First-principles data

Compound & Symmetry & System & Functional & Remark & Result \\
\hline
OsAl & Pm-3m & Os vacancy & r2SCAN & this method missed its lab check on diffusion in compounds; uses lower magnetic states in which it wasn't relaxed & E_mig 2.86 eV; Q (formation plus migration), stoichiometric crystal at 300 °C 4.35 eV \\
fluorinated m-HfO2(-111) with 18.3 F/nm² & - & ligand transfer F* + Zn(CH3)2 → CH3* + ZnF(CH3), which hands CH3 to a top Hf atom (originally bonded to 5 F and 3 O), simulation cell with a 1.31 nm² cross-section parallel to the surface & transition-state theory on rev-vdW-DF2//r²SCAN+rVV10 & r2SCAN+rVV10 missed its lab check on barriers; a lower path may exist; the products lie above the transition state; the starting site has a lower form; the surface is metastable, as it has a lower form & log10 of the rate per vacant site in s⁻¹ for barrier crossing from the gas phase, 1 Torr and 150 °C -6.6; log10 of the rate per vacant site in s⁻¹ for barrier crossing from the gas phase, 1 Torr and 250 °C -5.2; log10 of the rate per vacant site in s⁻¹ for barrier crossing from the gas phase, 1 Torr and 350 °C -4.1; log10 k_ads→TS (s⁻¹) at 150 °C, adsorbed state as reactant 1.1; log10 k_ads→TS (s⁻¹) at 250 °C, adsorbed state as reactant 3.1; log10 k_ads→TS (s⁻¹) at 350 °C, adsorbed state as reactant 4.5 \\
Mo in place of one Cu atom 4.1 Å below the Cu(111) surface & - & - & rev-vdW-DF2 & - & signed vertical distance of Mo above the clean slab's top atoms -4.09 Å; Mo displacement from the ideal lattice site 0.06 Å; shortest d(Mo–Cu) 2.57 Å; atoms-in-molecules (AIM) charge of molybdenum 0.48 e; max. host atom displacement 0.09 Å \\
reaction AsHF2(g) + e⁻ → AsF2⁺(g) + H⁻(g) + e⁻ & - & - & B2GP-PLYP-D3(BJ)//ωB97X-D3(BJ) & not checked against measurements & thermochemical threshold at 0 K 11.31 eV \\